First-principles data

We ran r2SCAN on KGeTaS5 in P-1 and found that its mean net atomic charge of K from Bader analysis is 0.87 e, its mean net atomic charge of Ge from Bader analysis is 1.42 e, its mean net atomic charge of Ta from Bader analysis is 2.21 e and its mean net atomic charge of S from Bader analysis is -0.90 e. When MgSn4Te5 in R-3m, rhombohedral is calculated with r²SCAN+rVV10, the mean net atomic charge of Mg from Bader analysis is 1.61 e, the mean net atomic charge of Sn from Bader analysis is 0.71 e and the mean net atomic charge of Te from Bader analysis is -0.89 e. We ran r2SCAN on Ru4ScTi3 in Pmmm, orthorhombic and found that its mean net atomic charge of Sc from Bader analysis is 1.49 e, its mean net atomic charge of Ti from Bader analysis is 1.44 e and its mean net atomic charge of Ru from Bader analysis is -1.45 e. We ran r²SCAN+rVV10 on Cs2S2SeSi in C2/m, monoclinic and found that its mean net atomic charge of Cs from Bader analysis is 0.81 e, its mean net atomic charge of Si from Bader analysis is 2.56 e, its mean net atomic charge of Se from Bader analysis is -1.33 e and its mean net atomic charge of S from Bader analysis is -1.43 e. We ran r2SCAN on CuLaNi2 in R-3m, rhombohedral and found that its mean net atomic charge of La from Bader analysis is 1.40 e, its mean net atomic charge of Ni from Bader analysis is -0.52 e and its mean net atomic charge of Cu from Bader analysis is -0.35 e. When LaRuAl4 in Pmma is calculated with r2SCAN, the mean net atomic charge of La from Bader analysis is 1.30 e, the mean net atomic charge of Ru from Bader analysis is -4.63 e and the mean net atomic charge of Al from Bader analysis is 0.83 e. We ran r2SCAN on AlMnRuSc in F-43m, cubic and found that its mean net atomic charge of Sc from Bader analysis is 1.43 e, its mean net atomic charge of Mn from Bader analysis is -0.23 e, its mean net atomic charge of Ru from Bader analysis is -2.26 e and its mean net atomic charge of Al from Bader analysis is 1.06 e. When AsO4Y in P2_1/c, monoclinic is calculated with r2SCAN, the mean net atomic charge of Y from Bader analysis is 2.35 e, the mean net atomic charge of As from Bader analysis is 2.83 e and the mean net atomic charge of O from Bader analysis is -1.29 e.